First-principles data

calcium chromium oxide CaCrO4 in I41/amd, no. 141, under biaxial strain of -0.75% in the (001) plane; GGA-PBE; lattice strain Δd/d0 of the (001) planes: 0.410 %
BiGaO3 in I4/mcm; MACE-MPA-0 (machine-learned potential); cell volume per atom: 12.0 Å3/atom
Ga2NP in Pm, no. 6, under biaxial strain of -1% in the (100) plane; MACE-MPA-0+D3(BJ) (machine-learned potential); strain energy: 1.402 meV atom⁻¹; average in-plane normal stress (+ tensile, − compressive): -1.468 GPa
CoAg intermetallic in Fdd2, no. 43; SCAN; calculated E_gap: 0.00 eV
WC-type MoN in P-6m2, no. 187; PBE+D2; electronic density of states near the Fermi level (within about 0.2 eV): 0.561 states/eV per atom; average electron speed at the Fermi level: 6.138 10⁵ m/s
titanium tin telluride TiSn3Te8 in R-3m, no. 166; r²SCAN; cell volume per atom: 32.7 Å3/atom
rubidium lead fluoride RbPbF3 in Pm-3m, no. 221, pressure: 2 GPa; PET-OMat-S (machine-learned potential) (remark: without LO-TO splitting); ω_max(Γ): 223 1/cm
iron nickel boride Fe3NiB2 in Fmm2, no. 42; GGA-PBEsol; lattice parameter a: 4.179 angstrom; unit cell dimension b: 7.062 angstrom; length of lattice vector c: 7.116 angstrom; calculated density: 7.840 g/cm³; mean nearest-neighbour distance: 2.125 angstrom; minimum first-shell coordination distance d_min of Ni: 2.136 angstrom